Computed values

Crystal, Space group, System, Functional, Remark, Result
single F-for-O substitution in amorphous-phase Ga2O3, -, "on a threefold-coordinated O site with Ga neighbors at 1.83, 1.91 and 1.92 Å in the pristine host", DD-PBE0, "a learned potential made the glass; not checked against measurements; one site in one model; the ion has left its site, so it's more like an interstitial near a neutral vacancy", transition level below conduction band (+1/-1) 0.67 eV
aqueous [Ce(SO4)2(OH)(H2O)3]⁻, -, "distorted dodecahedral, singlet, ligand bound by 4 sulfuryl O; ligand, in any protonation state: sulfate", ωB97M-V/SMD//B3LYP-D4 with no outer waters, -, HOMO energy -10.220 eV; LUMO energy (may be a diffuse state) -1.560 eV; continuum solvation energy -487.1 kJ/mol; dipole moment (about the center of mass) 25.67 D
Mo(110) (clean surface), -, "reaction [C5H7O2]* + MoO2Br2 → Br* + [C5H7O2]MoO2Br* at a full inhibitor layer of acetylacetone (enol) (bound by Hacac → C5H7O2* + ½ H2; 3.3 per nm²), lateral cell area 1.54 nm², under 10 Pa of gas", transition-state theory on rev-vdW-DF2//r2SCAN+rVV10, "not checked against measurements; from a constrained structure, not a true saddle; the adsorbed precursor is ionized, so this holds only at about one per cell; the product can fall back, so it assumes a further step that takes 1 s; the true top may be higher; with estimated vibrations", "log10 of the net rate per site in s⁻¹, ignoring competing reactions (250 °C) -14.2; log10 of the net rate per site in s⁻¹, ignoring competing reactions (400 °C) -14.3; log10 of the net rate per site in s⁻¹, ignoring competing reactions (550 °C) -14.3"
RuLuB2, Pnma, "DFT-r2SCAN optimised structure, b0 < a0 < c0", r2SCAN + Boltzmann transport with a constant mean free path, this method missed its lab check, ordinary weak-field Hall coefficient at 295 K (negative if electron-like) (field along a) 3.53 ×10⁻¹⁰ m³/C; ordinary weak-field Hall coefficient at 295 K (negative if electron-like) (field along b) 5.75 ×10⁻¹⁰ m³/C; ordinary weak-field Hall coefficient at 295 K (negative if electron-like) (field along c) 2.67 ×10⁻¹⁰ m³/C; ordinary weak-field Hall coefficient at 295 K (negative if electron-like) (averaged over directions) 3.99 ×10⁻¹⁰ m³/C
a random hcp Ti0.833Al0.167 alloy, -, -, r2SCAN, this method probably overstates the magnetism, lattice constant a 2.902 Å; lattice constant c 4.647 Å; mean Al-Al bond length 2.865 Å; mean Al-Ti bond length 2.872 Å; mean Ti-Ti bond length 2.891 Å
bare anatase TiO2(101), -, "reaction HfCl3* → HfCl2* + Cl* (further dissociation; following HfCl4 → HfCl3* + Cl*; the grafted Hf is bonded to three O of the surface), 1.16 nm² cell", r2SCAN+rVV10, -, Hf-Cl distance at the transition state (a bond that the reaction breaks) 3.07 Å; lower bound on the transition state's imaginary frequency 48 cm-1
gas-phase reaction GaCl2(NiPr2) → GaCl2 + NiPr2, -, -, a collision-limit estimate on ωB97M-V//PBE0-D3(BJ), not checked against measurements, log10 of an upper bound on the high-pressure rate constant in s⁻¹ (200 °C) -13.4; log10 of an upper bound on the high-pressure rate constant in s⁻¹ (300 °C) -7.6; log10 of an upper bound on the high-pressure rate constant in s⁻¹ (400 °C) -3.4
first transition state (TS1) along the pathway by which HF breaks the Ga–P bond of Ga(OH)2(H2O)-PH2 (a cluster representing GaP) in water, -, "1 further explicit water, etchant at 1 mol/L, a path on which the metal first binds the new group; at this point: Ga-F forms and 2 H transfers", ωB97M-V/SMD//B3LYP-D4, -, Ga-P Wiberg bond order (bond to the leaving group) 0.92; intrinsic atomic orbital charge on the central Ga 1.09 e; intrinsic atomic orbital charge on the leaving P -0.24 e; Ga-F Wiberg bond order (forming bond) 0.22